First-principles data

According to DFT-r2SCAN, substitutional Ti on the Ga site (TiGa) in gallium monophosphide (charge +1, atom: P with 1 Ti at 2.39 Å and 3 Ga at 2.39 Å, 2.4 Å from the defect) has a net Bader charge on P in the ground state of -0.96 e and a P Bader charge variation ΔQ with respect to the perfect lattice of -0.16 e.